PBE predicts that rhombohedral CuAlTi2O6 (R3, no. 146) (remark: without LO-TO splitting) has a highest optical phonon frequency at Γ of 692 1/cm.
PBEsol predicts that hexagonal ZrC (P63mc, no. 186) (-1% (0001) biaxial strain) has a lattice constant a of 3.614 Å, a lattice parameter c of 44.92 Å, a mass per unit volume of 5.399 g/cm³, an average nearest-neighbor distance ⟨d_NN⟩ of 2.170 Å, a shortest C–neighbor distance in the first coordination shell of 2.150 Å and a maximum distance from C to its first-shell neighbors of 2.206 Å. In the lab, unstrained ZrC (face-centred cubic, Fm-3m) shows a density of 6.66 g/cm³ (theoretical density).